Calculated properties

[r²SCAN] LaTaO₄ in C2/c, (0 1 0) facet, 2 O termination above La: calculated surface band gap = 4.64 eV
[r²SCAN] La₂CF₂ in P-3m1, (0001) facet, F termination above La, from the bulk band edges: electron affinity χ = 2.40 eV